Simulation summary

| formula | space group | theory | shear modulus (Hill average) [GPa] | Young's modulus (Hill average) [GPa] | highest zone-centre vibration of the computed cell [cm⁻¹] | energy of mixing from LaI3 and LaBr3 in the Cmcm structure [meV/atom] | Poisson's ratio (Hill average) |
|---|---|---|---|---|---|---|---|
| La2IBr5 | Cm | SevenNet-l3i5+D3(BJ) (machine-learned potential) | 12.12 | 30.71 | 154.2 | 8.224 | 0.267 |